Calculated properties

Q: What does transition-state theory on ωB97M-V//r²SCAN+rVV10 give for the reaction Mo(CO)5* + H2 → Mo(CO)4(H2)* + CO on amorphous SiO2 with 4.1 OH per nm², carrying the product of Mo(CO)6 → Mo(CO)5* + CO (1.45 nm² cell, gas at 10 Pa) (remark: not checked against measurements; a higher saddle may lie on the way; an unconfirmed saddle; from a constrained structure, not a true saddle; one patch of a glass that a learned potential made; the slab has a lower form)?
A: The log10 of the rate constant from the adsorbed state in s⁻¹ at 250 °C is 0.7.

Task: estimate the transition-state theory on r²SCAN+rVV10 (no better than guessing on published processes) result for the initial uptake of (cyclopentadienyl)tris(dimethylamido)hafnium after the inhibitor HCOOH (100 Pa; a layer with a one-molecule gap in each cell wherever it stays) on bare W(110) versus amorphous SiO2 with 4.1 OH per nm² (precursor at 10 Pa) (remark: this method missed its lab check on sticking probabilities; first steps on ideal surfaces, not a film's selectivity; one patch of a glass that a learned potential made; the slab has a lower form; this approach missed its lab check on selectivity; uptake on SiO2 is rough; uptake on W(110) is rough).
Answer: log10[uptake rate on W(110) / uptake rate on SiO2] at 150 °C -9.8 and log10[uptake rate on W(110) / uptake rate on SiO2] at 250 °C -10.0

Task: estimate the HSE06 result for polar orthorhombic (Pca21) Hf0.5Zr0.5O2 with La on 3.12% of the cation sites and F on 1.56% of the anion sites (stress-free, one quasi-random Zr16Hf15LaO63F cell) (remark: not checked against measurements).
Answer: theoretical band-gap energy (counting any defect levels) 5.71 eV

Task: estimate the r²SCAN+rVV10 result for the reaction Si-H* + MoO2Cl2 → Si-MoO2Cl* + HCl at a full inhibitor layer of butylphosphonic acid (bound by BuPO3H2 + H* → PC4H10O3* + H2; 5.1 per nm²), less one molecule per cell, on H-passivated Si(100)-2×1 with each dimer atom bonded to one H (in-plane cell area 1.18 nm²) (remark: not checked against measurements; a higher saddle may lie on the way; from a constrained structure, not a true saddle; the true top may be higher).
Answer: energy of the transition state with respect to the separated reactants 1.89 eV, activation barrier from the adsorbed state 2.84 eV and TS energy on the inhibited surface relative to that on the uninhibited surface, each at its best site 1.24 eV

Q: What does ωB97X-D3(BJ) give for the transition state of the gas-phase silylation Ti(N(CH3)2)2Cl2 + SiH4 → Ti(N(CH3)2)2(SiH3)Cl + HCl (reaction path with spin multiplicity 1)?
A: The r_Ti–Cl (breaking bond) is 2.73 Å, the Mayer bond order (MBO) of the Ti–Cl bond being broken is 0.44, the r_H–Si (breaking bond) is 2.02 Å, the Mayer bond order (MBO) of the H–Si bond being broken is 0.17, the d(Ti–Si) of the forming bond is 2.65 Å and the MBO(Ti···Si) for the bond being formed is 0.74.

Q: What does detailed balance with unit sticking on optB88-vdW//rev-vdW-DF2 give for atomic Cl adsorbed on Rh(211) (remark: the same calculation in rev-vdW-DF2 missed its lab check on binding energies)?
A: The lg(k_des/s⁻¹) at T = 200 °C is -26.2, the lg(k_des/s⁻¹) at T = 300 °C is -19.1 and the lg(k_des/s⁻¹) at T = 400 °C is -14.2.

Task: estimate the HSE06 result for Zr-site Os in monoclinic zirconium(IV) oxide (spin magnetic moments of 1 and 0 μB in charge states -3 and -4, respectively, metastable in charge state -3) (remark: one charge is never the lowest (negative U)).
Answer: trap level Et − Ev (4-/3-) 4.15 eV and trap depth Ec − Et (4-/3-) 1.14 eV

Task: estimate the r²SCAN+rVV10 with PBEsol's Born charges and ε∞ result for anatase TiO2 with 1 Sr for Ti and 2 F for O in 8 formula units (lowest arrangement found, stress-free, space group P-42m, the ideal anatase cell's axes a ≤ b, single domain at 0 K and fixed strain) (remark: this method missed its lab check).
Answer: average static permittivity ⟨εs⟩ 37.6, static k-value in the a direction 45.5, static κ along the b axis 45.5 and total (ionic + electronic) dielectric constant in the c direction 21.7

Task: estimate the HSE06 result for a Ge vacancy (V_Ge) near the interface of a coherent Si0.75Ge0.25 film on Si(001) (d = 2.1 Å from interface 1 into Si0.75Ge0.25, NN: 4 Si) (remark: one site in one model; a nearby site is lower; a lower state of another sort isn't counted; this method missed its lab check).
Answer: Et − Ev (0/-1), Si0.75Ge0.25 0.50 eV, EC − Et (0/-1, Si0.75Ge0.25) 0.42 eV, (0/-1) charge transition level above the Si VBM 0.76 eV, E_CBM(Si) − ε(0/-1) 0.37 eV, Et − Ev (-1/-2), Si0.75Ge0.25 0.52 eV and EC − Et (-1/-2, Si0.75Ge0.25) 0.39 eV

Q: What does B2GP-PLYP-D3(BJ)//ωB97X-D3(BJ) give for the gas-phase dissociative ionization e⁻ + Me-amd → CH3NCNCH3 + CH3⁺ + 2 e⁻ (parent molecule: the neutral radical of the N,N'-dimethylacetamidinato ligand) (remark: not checked against measurements)?
A: The thermochemical threshold at 0 K is 10.65 eV.

Q: What does ωB97M-V//ωB97X-D3(BJ) give for the gas-phase dissociation HfCl3(dmp) → HfCl2(dmp) + Cl (dmp: 3-dimethylaminopropyl) (remark: not checked against measurements)?
A: The dissociation energy at 0 K is 5.39 eV.

Q: What does r²SCAN-D4//ωB97X-D3(BJ) give for the gas-phase dissociative electron attachment e⁻ + HfCl3(NiPr2) → HfCl3 + NiPr2⁻ (remark: not checked against measurements)?
A: The thermochemical threshold at 0 K is 3.44 eV.